Computed values

Within SCAN, Ba substituting for Cs in CsH (P-6m2) (1 in 18) (remark: doubtful) is found to have a net spin moment of the cell of 0.000 μB and a largest spin moment on one atom of 0.000 μB. Within SOGGA, Si substituting for P in BaMnP2S8 (P-3) (1 in 6) (remark: doubtful: the moment doesn't fit the electron count, so bands are partly filled on this k-mesh) is found to have a net spin moment of the cell of 8.288 μB and a largest spin moment on one atom of 2.798 μB. Within PBEsol, Co(Ir) in IrRhIn2 (Fm-3m, cubic) (1 in 8) (remark: doubtful) is found to have a net spin moment of the cell of 1.077 μB. Within r²SCAN+rVV10, Fe(Mn) in Y2ZnMnO6 (C2/m, monoclinic) (1 in 4) is found to have a net spin moment of the cell of 13 μB and a largest spin moment on one atom of 3.287 μB. Within LDA, V(Mg) (q = 0) in MgZn5O6 (P-4m2, tetragonal) (48-atom cell) is found to have a net spin moment of the cell of 1.944 μB and a largest spin moment on one atom of 0.398 μB. Within r²SCAN-L, Ni(Ta) in wolframite-type GaTaO4 (1 in 4) is found to have a net spin moment of the cell of 1 μB and a largest spin moment on one atom of 0.285 μB. Within r²SCAN, Ni(Ag) in stannite Ag2CdGeSe4 (I-42m, tetragonal) (1 in 10) is found to have a net spin moment of the cell of 1.074 μB and a largest spin moment on one atom of 0.916 μB. V(P) (q = 0) (site 1 of 2) in Rb2P3 (Fmmm, orthorhombic) (30-atom cell) was studied in r²SCAN+D3(BJ), where its net spin moment of the cell equals 1 μB and its largest spin moment on one atom equals 0.145 μB.